Calculated properties

reaction CoH(PF3)4(g) + 2 Al(CH3)2Cl(g) → CoAl(s) + Al(CH3)Cl2(g) + 4 PF3(g) + 2 CH3(g) + CH4(g) / optB88-vdW//rev-vdW-DF2 (remark: this method missed its lab check, putting depositions too far uphill) / reaction energy (electronic) 4.00 eV / thermodynamic driving force as ΔG of reaction at 200 °C, each gas at 1 bar 0.26 eV / thermodynamic driving force as ΔG of reaction at 300 °C, each gas at 1 bar -0.44 eV / thermodynamic driving force as ΔG of reaction at 400 °C, each gas at 1 bar -1.12 eV
Ru(CO)<sub>5</sub>(g) = Ru(s) + 5 CO(g) / RPBE//rev-vdW-DF2 (remark: this method missed its lab check, putting depositions too far uphill) / reaction energy (electronic) 3.18 eV / thermodynamic driving force as ΔG of reaction at 200 °C, each gas at 1 bar 0.25 eV / thermodynamic driving force as ΔG of reaction at 300 °C, each gas at 1 bar -0.30 eV / thermodynamic driving force as ΔG of reaction at 400 °C, each gas at 1 bar -0.85 eV
reaction Mo(acac)3(g) + 9 H2O(g) → Mo(s) + 15 CO(g) + 39/2 H2(g), acac: acetylacetonate / rev-vdW-DF2 (remark: this method missed its lab check, putting depositions too far uphill) / reaction energy (electronic) 25.73 eV / thermodynamic driving force as ΔG of reaction at 200 °C, each gas at 1 bar 5.21 eV / thermodynamic driving force as ΔG of reaction at 300 °C, each gas at 1 bar 1.89 eV / thermodynamic driving force as ΔG of reaction at 400 °C, each gas at 1 bar -1.46 eV
the reaction Mo(C6H6)2(g) + 4 SiHCl3(g) → MoSi2(s) + 2 C6H6(g) + 2 SiCl4(g) + 4 HCl(g) / r²SCAN+rVV10//rev-vdW-DF2 (remark: this method missed its lab check, putting depositions too far uphill) / reaction energy (electronic) 0.18 eV / thermodynamic driving force as ΔG of reaction at 200 °C, each gas at 1 bar -1.62 eV / thermodynamic driving force as ΔG of reaction at 300 °C, each gas at 1 bar -1.98 eV / thermodynamic driving force as ΔG of reaction at 400 °C, each gas at 1 bar -2.34 eV